First-principles data

rhombohedral In2AlGaS6 in R3 by PET-OMAD-S (machine-learned potential) => atomic volume 19.7 Å³ per atom